Within r²SCAN+rVV10, the etch step (*Si)3Si• + CF4(g) → (*Si)3SiF + CF3(g) (the dangling bond taking F from CF4) on (111) surface of silicon with every outermost atom terminated by a single hydrogen atom (computational cell spanning 1.15 nm² in the surface plane) (remark: its k-points omit Γ, so the gap may be too wide) is found to have a calculated HOMO–LUMO gap of the thin slab before the step, including surface states of 1.10 eV, a calculated transition-state bandgap of the thin slab with surface states of 0.76 eV and a calculated E_LUMO − E_HOMO of the reacted thin slab (surface states counted, any gas product removed) of 1.42 eV.
Within HSE06-D3(BJ)//r²SCAN+rVV10, the etch step (*O)3SiH + HF(g) + HF(g) → (*O)3SiF + HF(g) + H2(g) (HF replacing H, with a second HF as the proton's relay) on α-cristobalite SiO2(101) with 4.9 Si-H per nm² (computational cell spanning 1.63 nm² in the surface plane) is found to have a calculated HOMO–LUMO gap of the thin slab before the step, including surface states of 8.43 eV, a highest occupied orbital energy of the initial slab on the absolute vacuum scale of -8.94 eV, an E_LUMO (slab, before reaction, vs. vacuum) of -0.51 eV, a calculated transition-state bandgap of the thin slab with surface states of 7.93 eV, a calculated E_LUMO − E_HOMO of the reacted thin slab (surface states counted, any gas product removed) of 8.49 eV and an E_HOMO of the reacted slab (E_vac = 0, any gas product removed) of -9.12 eV.
Within r²SCAN+rVV10, the etch step (*N)2SiF2 + HF(g) + H2O(g) → (*N)SiF3 + *NH + H2O(g) (HF breaking the Si-N back bond, with H2O as the proton's relay; once the site has reacted with 1 HF) on amorphous Si3N4 substrate covered with NH2 at 4.3 per nm² and NH at 4.3 per nm² (cleavage of the 1.73 Å bond of the Si initially coordinated by F at 1.59 and 1.61 Å and N at 1.73 and 1.75 Å, cell area 1.16 nm²) (remark: its edge-sharing tetrahedra may be unusually reactive; one patch of a glass that a learned potential made; one site of one small amorphous model; the surface is metastable, as it has a lower form) is found to have a calculated E_LUMO − E_HOMO of the reacted thin slab (surface states counted, any gas product removed) of 4.04 eV.